Calculated properties

Mg3ZnZr4Rh4 [I4mm]
functional: PBEsol
volume: 17.2 Å³/atom

Na2InGaTe4 [I-42m]
functional: HSE06
volume: 36.3 Å³/atom

NbNi2 [Immm], +2.4% biaxial strain in the (001) plane
functional: vdW-DF-cx
remark: doubtful: the differences between the cells may be largely numerical noise or rounding; without LO-TO splitting
highest zone-center phonon frequency: 244 cm-1

BeCd4STe4 [Imm2]
functional: PBEsol
highest zone-centre vibration of the computed cell: 451.5 cm⁻¹